Computed values

formula  case  theory  remark  result
hydroxylated m-HfO2(-111) with terminal and bridging OH coverages of 2.3 and 2.3 nm⁻²  O atom (in C5CrO5; bonded to C, and to Hf of the surface; one of 2 alike) of the adsorbed product of the step Cr(CO)6 → Cr(CO)5* + CO, at a coverage of 0.76/nm²  PBEsol ΔSCF on r²SCAN+rVV10 geometries  not checked against measurements; the product may have lower forms; less sure, as electrons probably drifted into a level that the hole pulls down  core-level O 1s binding-energy shift (relative to O bonded to C in gaseous Cr(CO)6) -1.40 eV
nitrided SiO2 on the polar faces of 4H-SiC  O atom (bonded to 3 Si at 1.72 to 1.83 Å; 4.4 Å from the defect's centre; 3.5 Å into the amorphous SiO2 from the interface at the C face (000-1) of 4H-SiC) at an O vacancy (charge +2; 4.3 Å into the amorphous SiO2 from the interface at the C face (000-1) of 4H-SiC) in a stack  r²SCAN ΔSCF on HSE06 geometries  atoms' shifts narrowly missed their lab check; one small model of the interface; atoms move off their sites  core-level O 1s binding-energy shift (relative to the same atom without the defect) 3.37 eV
monoclinic gallium oxide  complex formed by a Ga vacancy and a Ti dopant on a Ga site (V(Ga)–Ti(Ga)), charge -2, on the Ga site with 4 O at 1.84 to 1.87 Å, atom: O with 2 Ga at 1.83 to 1.93 Å and 1 Ti at 1.99 Å, 1.8 Å from the defect  r²SCAN ΔSCF  such values missed their lab check  core-level O 1s binding-energy shift (relative to the same site in the perfect crystal) -1.24 eV; core-level O 1s binding-energy shift (relative to the mean over O's sites in the perfect crystal) -1.12 eV; initial-state part of the O 1s shift (relative to the same site in the perfect crystal) -1.01 eV; final-state (screening) part of the O 1s shift (relative to the same site in the perfect crystal) -0.23 eV
orthorhombic Hf0.5Zr0.5O2(100) on amorphous SiO2  O atom (bonded to 3 Si at 1.69 to 1.78 Å; 4.2 Å from the defect's centre; 6.3 Å into the amorphous SiO2 from the other interface) at an O vacancy (charge +2; 3.0 Å into the amorphous SiO2 from the interface) in a stack  r²SCAN ΔSCF on HSE06 geometries  atoms' shifts narrowly missed their lab check; one small model of the interface; the alloy is an ordered stand-in  core-level O 1s binding-energy shift (relative to the same atom without the defect) 3.29 eV